First-principles data

Formula, Symmetry, Case, Method, Result
In₅As₂Sb₃, "Imm2, No. 44", -3% biaxial strain in the (001) plane, LDA, average volume per atom 31 Å^3/atom
Ag₅Sn, "R32, No. 155", -, PBEsol, elastic stiffness constant C33 167.8 GPa; elastic stiffness constant C44 30.92 GPa; Poisson's ratio (Hill) 0.377; polycrystalline P-wave velocity 3.757 km s⁻¹; isotropic aggregate V_S 1.670 km s⁻¹; Θ_D (elastic) 215.7 K
GeSi₅C₆, "R3, No. 146", -, LDA, calculated lowest direct band-gap energy E_dir 2.522 eV
BaZn₂Ni, "R3m, No. 160", -, PBEsol, DOS within ~0.2 eV of E_F 0.654 states/eV per atom; average electron speed at the Fermi level 4.565 10⁵ m/s; Hill shear modulus 17.52 GPa; Young's modulus (Voigt–Reuss–Hill average) 47.46 GPa; elastic stiffness constant C11 114.9 GPa; elastic stiffness constant C12 54.39 GPa